{"compound": "InH2F···AlH2F product complex formed by gas-phase ligand exchange between InHF2 and AlH3", "system": "S = 0", "method": "ωB97X-D3(BJ)", "distance between the In and F atoms whose bond is broken in the reaction [Å]": 3.83, "MBO of the In–F bond that breaks in the reaction": 0.00, "distance between the Al and H atoms whose bond is broken in the reaction [Å]": 3.80, "MBO of the Al–H bond that breaks in the reaction": 0.00, "d(In–H) for the bond formed by the reaction [Å]": 1.69, "In-H MBO (bond formed on reaction)": 0.96}
{"compound": "pre-reaction complex of the gas-phase ligand exchange InH2F + BH3 → InH3 + BH2F", "system": "S = 0", "method": "ωB97X-D3(BJ)", "distance between the In and F atoms whose bond is broken in the reaction [Å]": 1.95, "MBO of the In–F bond that breaks in the reaction": 0.84, "distance between the B and H atoms whose bond is broken in the reaction [Å]": 1.29, "MBO of the B–H bond that breaks in the reaction": 0.61, "d(In–H) for the bond formed by the reaction [Å]": 1.96, "In-H MBO (bond formed on reaction)": 0.34}